DFT results

At the PET-OMat-S (machine-learned potential) level, HgZn7S6Se2 (space group P3m1) shows a bulk modulus of 62 GPa.
At the DFT-r2SCAN level, La6As2P3Te (space group C2/m) shows a bulk modulus of 71 GPa.
According to DFT-r2SCAN, CsHg (space group P-1) has a bulk modulus of 7 GPa.
At the DFT-r2SCAN level, Sr2MgSn3 (space group Cm) shows a bulk modulus of 37 GPa.
At the MACE-MPA-0 (machine-learned potential) level, trigonal Ta₂TiGe₃C₆ (space group P3m1, no. 156) shows a bulk modulus of 175 GPa.
According to MACE-MPA-0 (machine-learned potential), tetragonal Hf₂TaRu (space group P4/mmm, no. 123) has a bulk modulus of 173 GPa.
At the EAM (force field) level, tetragonal W₂Cu₅Pt₇Pd₂ (space group I4̄2m, no. 121) shows a bulk modulus of 217 GPa.
At the MEAM (force field) level, Co4Fe3Ni (space group P-4m2) shows a bulk modulus of 202 GPa.
According to CHGNet 0.3.0 (machine-learned potential), orthorhombic Pd₃Zn (space group Cmmm, no. 65) (in the Pd₃Au lattice) has a bulk modulus of 108 GPa.
According to DFT-r2SCAN, cubic Sr₄In₆O₁₂S (space group I4̄3m, no. 217) has a bulk modulus of 66 GPa.
At the MACE-MPA-0+D3(BJ) (machine-learned potential) level, monoclinic AlPSe (space group P2₁/m, no. 11) shows a bulk modulus of 26 GPa.
At the DFT-PBEsol level, orthorhombic Y₂Ni₃ (space group Cmce, no. 64) shows a bulk modulus of 110 GPa.
At the MACE-MPA-0 (machine-learned potential) level, orthorhombic Cs₄Au₂PBi (space group Amm2, no. 38) shows a bulk modulus of 13 GPa.
According to MACE-MPA-0 (machine-learned potential), tetragonal Cd₄SnS₅ (space group I4/mmm, no. 139) has a bulk modulus of 64 GPa.
At the DFT-PBEsol level, ScHfTaO6 (space group P-31c) shows a bulk modulus of 179 GPa.
According to DFT-r2SCAN, cubic Ti₅Ni₃ (space group Im3̄m, no. 229) has a bulk modulus of 150 GPa.
According to MACE-MPA-0 (machine-learned potential), tetragonal Ta₇Cr (space group I4/mmm, no. 139) (in the V₇Cr lattice) has a bulk modulus of 582 GPa.
According to DFT-PBEsol, full-Heusler HfNi2Sn (space group Fm-3m) has a bulk modulus of 171 GPa.
According to DFT-PBEsol, tetragonal ZrIr₃Ga₂ (space group P4/mmm, no. 123) (at 5 GPa) has a bulk modulus of 260 GPa.
According to PET-OMat-S (machine-learned potential), orthorhombic Zr₄V₂Ge₅ (space group Ibam, no. 72) has a bulk modulus of 129 GPa.
At the PET-OMat-S (machine-learned potential) level, rhombohedral IrRu₃Ge₄ (space group R3, no. 146) shows a bulk modulus of 160 GPa.
At the PET-OMat-S (machine-learned potential) level, trigonal Mo₃Pt₂NiSi₃ (space group P3m1, no. 156) shows a bulk modulus of 166 GPa.
At the MACE-MPA-0+D3(BJ) (machine-learned potential) level, triclinic C₁₂H₁₀Br₂CdN₂O₄ (space group P1̄, no. 2) (remark: doubtful: it relaxed to a cell whose proportions differ from the given one's by over 8%) shows a bulk modulus of 20 GPa.
According to DFT-r2SCAN, tetragonal MoRu₅Si₄ (space group P4/mmm, no. 123) has a bulk modulus of 285 GPa.